First-principles data

Crystal	System	Method	Remark	Hydrostatic strain-induced shift in formation energy for charge state q = -2 at ΔV/V = -1.5%, with EF at the valence band maximum [meV]	Hydrostatic strain-induced shift in formation energy for charge state q = -2 at ΔV/V = +1.5%, with EF at the valence band maximum [meV]	Change in defect formation energy at +2% biaxial strain in the (001) plane for charge state -2, with the Fermi level at the VBM [meV]	Change in defect formation energy at -1% strain under uniaxial stress along [100], charge state -2, Fermi level at the VBM [meV]	Change in defect formation energy at +1% strain under uniaxial stress along [100], charge state -2, Fermi level at the VBM [meV]
m-zirconium dioxide	strontium–niobium defect pair (Sr(Zr)–Nb(Zr)), in its lowest form at each charge	HSE06	the supercell may bias an open shell's anisotropy; not checked against measurements	203	-190	-530	132	-138